First-principles data

* BaGa2MoS6 (P1): r2SCAN net moment 0.00 μB/atom
* ZrAg4As3 (R-3m): r2SCAN+rVV10 net moment 0.00 μB/atom
* TiW2Ni (Pmm2): r2SCAN (remark: the magnetic order is undecided) net moment 0.00 μB/atom
* SiSe (P222_1): r2SCAN+rVV10 net moment 0.00 μB/atom
* CuZn2O3 (Imm2): r2SCAN net moment 0.00 μB/atom
* BaB3C2N (Pmma): r2SCAN net moment 0.00 μB/atom
* CoGeS4 (P2): r2SCAN+rVV10 net moment 0.00 μB/atom
* ZrReO4 (I41md): r2SCAN net moment 0.00 μB/atom
* Mn2HfAl (Fm-3m): r2SCAN net moment 1.35 μB/atom
* NbAuSn2 (P3_121): r2SCAN net moment 0.00 μB/atom
* YFe8Al4 (I4/mmm): r2SCAN net moment 1.46 μB/atom
* Ni3BiN (Pm-3m): r2SCAN+rVV10 net moment 0.00 μB/atom